DFT results

At the PBE0-D3(BJ) level, the gas-phase reaction GaMe2(OiPr) → GaMe(OiPr) + Me shows a Ga-C bond distance to the departing ligand in the reactant complex of 1.953 Å, a summed Wiberg-Mayer bond order to the departing ligand of 0.87, a relaxed force constant of the dissociating bond of 234 N/m, a Q_Bader(L), L = leaving ligand, reactant geometry of -0.40 e and an electronic bond dissociation energy without fragment relaxation of 354 kJ/mol.
According to PBE0-D3(BJ), the gas-phase reaction GaMe2(NH2) → GaMe(NH2) + Me has a Ga-C bond distance to the departing ligand in the reactant complex of 1.954 Å, a summed Wiberg-Mayer bond order to the departing ligand of 0.88, a relaxed force constant of the dissociating bond of 236 N/m, a Q_Bader(L), L = leaving ligand, reactant geometry of -0.42 e and an electronic bond dissociation energy without fragment relaxation of 363 kJ/mol.
At the PBE0-D3(BJ) level, the gas-phase reaction GaEt2 → GaEt + Et shows a Ga-C bond distance to the departing ligand in the reactant complex of 2.000 Å, a summed Wiberg-Mayer bond order to the departing ligand of 0.90, a relaxed force constant of the dissociating bond of 181 N/m, a Q_Bader(L), L = leaving ligand, reactant geometry of -0.39 e and an electronic bond dissociation energy without fragment relaxation of 173 kJ/mol.
According to PBE0-D3(BJ), the gas-phase reaction GaMe2(OEt) → GaMe(OEt) + Me has a Ga-C bond distance to the departing ligand in the reactant complex of 1.953 Å, a summed Wiberg-Mayer bond order to the departing ligand of 0.87, a relaxed force constant of the dissociating bond of 233 N/m, a Q_Bader(L), L = leaving ligand, reactant geometry of -0.40 e and an electronic bond dissociation energy without fragment relaxation of 354 kJ/mol.
According to PBE0-D3(BJ), the gas-phase reaction GaMe2(OMe) → GaMe(OMe) + Me has a Ga-C bond distance to the departing ligand in the reactant complex of 1.953 Å, a summed Wiberg-Mayer bond order to the departing ligand of 0.87, a relaxed force constant of the dissociating bond of 234 N/m, a Q_Bader(L), L = leaving ligand, reactant geometry of -0.40 e and an electronic bond dissociation energy without fragment relaxation of 354 kJ/mol.
At the PBE0-D3(BJ) level, the gas-phase reaction GaMe → Ga + Me shows a Ga-C bond distance to the departing ligand in the reactant complex of 2.027 Å, a summed Wiberg-Mayer bond order to the departing ligand of 0.92, a relaxed force constant of the dissociating bond of 171 N/m, a Q_Bader(L), L = leaving ligand, reactant geometry of -0.52 e and an electronic bond dissociation energy without fragment relaxation of 304 kJ/mol.
According to PBE0-D3(BJ), the gas-phase reaction GaCl3(C2H4) → GaCl3 + C2H4 has a Ga-C bond distance to the departing ligand in the reactant complex of 2.570 Å, a summed Wiberg-Mayer bond order to the departing ligand of 0.31, a Q_Bader(L), L = leaving ligand, reactant geometry of 0.13 e and an electronic bond dissociation energy without fragment relaxation of 74 kJ/mol.